Computed values

Q: What does r2SCAN+rVV10 give for an α-In2Se3-type monolayer of Ga2S2Se (S-Ga-Se-Ga-S from the bottom) (in a form with sixfold metals and the middle anion centred (AbCaB), on its own relaxed lattice) (remark: not checked against measurements)?
A: The total-energy difference E − E(polar) is 282.59 meV per 5-atom cell.

Task: estimate the DFT-LDA result for monolayer Al2Te3 in the α-In2Se3 structure (in a form with sixfold metals and the middle anion off-centre, on the polar form's lattice) (remark: not checked against measurements; the gap closes away from the polar form, so it's sensitive to the k-mesh).
Answer: total-energy difference E − E(polar) 35.42 meV per 5-atom cell

Task: estimate the HSE06 on r2SCAN+rVV10 geometries result for AlGaSe2Te monolayer (α-In2Se3 type, Se-Al-Te-Ga-Se bottom to top) (relative to the polar form with its fourfold metal at the bottom, AbCaB form (both metals sixfold, middle anion centred), on the polar lattice) (remark: not checked against measurements; the polar form is unstable).
Answer: total-energy difference E − E(polar) 10.67 meV per 5-atom cell

Q: What does r2SCAN meta-GGA give for α-In2Se3-type monolayer Ga2Se2Te (Se-Ga-Se-Ga-Te, bottom to top) (polar AbBaC form in the polar form's cell, polar form meaning the one with the fourfold metal on the bottom side) (remark: not checked against measurements; the gap closes away from the polar form, so it's sensitive to the k-mesh)?
A: The total-energy difference E − E(polar) is 11.16 meV per 5-atom cell.

Task: estimate the r2SCAN meta-GGA result for GaInSSe2 monolayer (α-In2Se3 type, Se-Ga-S-In-Se bottom to top) (reversed form, fourfold metal above, in the cell of the polar form with fourfold metal below) (remark: not checked against measurements).
Answer: total-energy difference E − E(polar) 606.30 meV per 5-atom cell and electrostatic potential jump across the slab, top minus bottom vacuum 1.209 V

Task: estimate the r2SCAN+rVV10 result for a single quintuple layer of In2SeTe2 in the α-In2Se3 type with Se-In-Te-In-Te atomic sheets from the bottom (AbBaC polar variant, separately relaxed lattice constant, reference polar form with tetrahedral metal at the bottom) (remark: not checked against measurements; rough, as the gap is nearly or fully closed).
Answer: total-energy difference E − E(polar) 2.31 meV per 5-atom cell

Q: What does DFT (PBEsol) give for an α-In2Se3 monolayer (at -4% biaxial strain, in a form with sixfold metals and the middle anion off-centre, on the polar form's lattice) (remark: not checked against measurements)?
A: The total-energy difference E − E(polar) is -103.37 meV per 5-atom cell.

Q: What does DFT (PBEsol) give for GaInSe2Te monolayer (α-In2Se3 type, Se-Ga-Te-In-Se bottom to top) (relative to the polar form with its fourfold metal at the bottom, AbCaB form (both metals sixfold, middle anion centred), on the polar lattice) (remark: not checked against measurements; rough, as the gap is nearly or fully closed; the gap closes away from the polar form, so it's sensitive to the k-mesh)?
A: The total-energy difference E − E(polar) is 144.10 meV per 5-atom cell.